Computed values

When a Zn atom (neighbours O at 1.94, 1.98 and 2.02 Å; nearest metal Ga at 2.84 Å; 2.06 Å from the defect) at an O vacancy holding one H (charge 0; as H on metal; the missing O was bonded to 1 In, 1 Ga and 2 Zn; nearest metals Ga at 1.8 Å, Zn at 2.1 Å, In at 2.4 Å, Zn at 2.5 Å and Ga at 3.5 Å) in InGaZnO4 quenched into the amorphous state at 3 K ps⁻¹ is calculated with LAK on r2SCAN geometries (remark: not checked against measurements; a learned potential made the glass; it may ionize in a larger cell; the isotropic part lacks core polarization; this form is never the stable one in HSE06), the a_iso(⁶⁷Zn) is 204 MHz, the smallest-magnitude ⁶⁷Zn A-tensor principal component is 193 MHz, the intermediate-magnitude principal value of the ⁶⁷Zn hyperfine tensor is 194 MHz and the largest-magnitude principal component of the zinc-67 hyperfine interaction is 224 MHz.